| formula | space group | system | functional | remark | result |
|---|---|---|---|---|---|
| gallium mononitride | - | vacancy–B defect pair ($\mathrm{V_{Ga}}$–$\mathrm{B_{Ga}}$), charge -2, spin 1/2, about C1 symmetry, nucleus: Ga with 4 N at 1.93 to 1.99 Å, 1.99 Å from the atom with the most spin | PBEsol on HSE06 geometries | - | C$_{Q}$(⁶⁹Ga) 15.0 MHz; net spin within the atom's Voronoi cell -0.003 electrons |
| indium gallium zinc oxide | P2/m | Zn antisite on the In site, Ga and Zn ordered in rows, charge 0, spin 1/2, on the In site with 6 O at a mean 2.19 Å, about C2h symmetry, nucleus: Ga with 5 O at 1.87 to 2.17 Å, 3.89 Å from the atom with the most spin, mean of 2 alike | PBEsol on HSE06 geometries | - | C$_{Q}$(⁶⁹Ga) 6.80 MHz; net spin within the atom's Voronoi cell 0.000 electrons |
| beta-Ga2O3 | C2/m | interstitial N, charge +1, spin 1, about Cs symmetry, nucleus: Ga with 5 O at 1.91 to 2.09 Å and 1 N at 2.04 Å, 2.04 Å from the atom with the most spin, mean of 2 alike | DD-PBE0 on HSE06 geometries | the sign means little, as η is near 1 | C$_{Q}$(⁶⁹Ga) 9.50 MHz |